With PET-OMat-S (machine-learned potential), we obtain for Al4CuAgPtNi [Pmm2] a mixing enthalpy with respect to Pmm2 Pt2AgCuAl4 and Pmm2 Ni2AgCuAl4 of 12.79 meV per atom.
With DFT (r2SCAN), we obtain for a neutral gallium-on-yttrium antisite defect (next to 4 Cu, 1 Ga and 3 Zn) in intermetallic Y4Cu2ZnGa [R-3m] (32-atom simulation cell) a mean radial shift ⟨Δr⟩ of the defect's first neighbours (negative if inward) of 0.006 Å and a largest displacement magnitude among host-lattice atoms of 0.285 Å.
Calculations on Ag3SiTe4 [Pmn21] with DFT (r2SCAN) yield a density of states N(E) averaged over approximately EF ± 0.4 eV of 0.524 states/eV per atom.
Calculations on a thin film exposing the (001) face of yttrium silver sulfide (YAgS2) (approximately 12 Å thick, indexed in the ordered unit cell, with O on the outermost S sites) with DFT (PBEsol) yield an average nearest-neighbour interatomic distance of 2.471 Å, a thickness between the outermost atoms of 9.187 Å and a distance from a substituent to the closest unsubstituted atom of the slab of 2.349 Å.
With hybrid DFT (HSE06), we obtain for boron substituting for germanium (site 2 of 3) in Ge3Zr2TiO9 [P3] (substituted fraction x = 1/9) a computed largest energy gap near the Fermi level of 2.396 eV, a computed occupied-unoccupied gap of 0.271 eV, a total spin moment per cell of 1 μ_B and a maximum spin magnetic moment on a single atom of 0.233 μ_B.
Calculations on Ge2BiSb3Te8 [Pm] with r2SCAN+rVV10 yield a formation energy of -0.1 eV/atom.
Calculations on barium iridium platinum germanide (Ba2IrPt3Ge4) [P-4m2] with DFT (r2SCAN) yield a density of states N(E) averaged over approximately EF ± 0.4 eV of 0.523 states/eV per atom.
With r2SCAN-L, we obtain for ordered Ta0.5Nb0.5C [P4/nmm] (remark: doubtful: it includes the strain energy of another functional's geometry) a formation energy of -0.7 eV/atom.
With mBEEF, we obtain for thallium substituting for indium in strontium indium phosphide (SrInP) [P3m1] (substituted fraction x = 1/9) (remark: doubtful: it includes the strain energy of another functional's geometry) a substitution energy of 0.2 eV.
With DFT (PBEsol), we obtain for a neutral vacancy on the oxygen sublattice in calcium indium oxide (Ca3InO) [Pm-3m] (35-site supercell, all Δμ = 0 relative to the elemental phases) a ΔEf of 6.3 eV.
Calculations on Sb substituting for S in AlPSSe3 [P1] (1 in 8) with DFT (PBEsol) yield a total spin moment per cell of 1 μ_B and a maximum spin magnetic moment on a single atom of 0.253 μ_B.
Calculations on a neutral Zn interstitial in Ba2Zn6Sn3 [P31m] (33-atom cell) with hybrid DFT (HSE06) yield a density of states N(E) averaged over approximately EF ± 0.4 eV of 0.178 states/eV per atom.